[DFT (PBEsol)] tetragonal Cs3Ag2I (#123) (remark: doubtful): mean electron mass = 0.34 m_e
[DFT (PBEsol)] cubic AgCaCoH6 (#216): mean electron mass = 0.70 m_e
[DFT (PBEsol)] tetragonal ordered Mg0.5Zn0.25Hg0.25S (#111): mean electron mass = 0.18 m_e
[r2SCAN meta-GGA] rhombohedral MgLaNS (#160): mean electron mass = 0.68 m_e
[DFT-LDA] orthorhombic Ra3SrTe4 (#65) (remark: doubtful): mean electron mass = 0.36 m_e
[r2SCAN+D3(BJ)] monoclinic AlB5Sb5As (#6): mean electron mass = 0.32 m_e
[r2SCAN meta-GGA] cubic ordered Na2Se0.25S0.75 (#221): mean electron mass = 0.30 m_e
[DFT (PBEsol)] rhombohedral ordered In0.25Al0.75P0.75Sb0.25 (#160): mean electron mass = 0.33 m_e
[SCAN+rVV10] rhombohedral Ba3La4O9 (#148): mean electron mass = 0.47 m_e
[DFT (PBEsol)] orthorhombic ordered Sc0.25Ga0.5Al0.25N (#65): mean electron mass = 0.21 m_e
[optB88-vdW] orthorhombic Ge3S2Se (#63): mean electron mass = 0.18 m_e
[r2SCAN+SOC] HfZrSn2S8 (I-4m2) (remark: doubtful): mean electron mass = 0.18 m_e
[rVV10] HfZr2S4Se2 (P-3m1): mean electron mass = 0.58 m_e
[rev-vdW-DF2] hexagonal CaLiP (#194): mean electron mass = 0.50 m_e
[HSE06 hybrid DFT] triclinic ordered CdSi0.5Ge0.5P0.5Sb0.5As (#1): mean electron mass = 0.08 m_e
[MS1] tetragonal ZnInAlSe4 (#82): mean electron mass = 0.18 m_e